DFT results

| crystal | case | method | work function [eV] |
|---|---|---|---|
| filled β-Mn-type Pd2Mo3N | (001) slab, 5.1 Å film | HSE03 | 4.30 |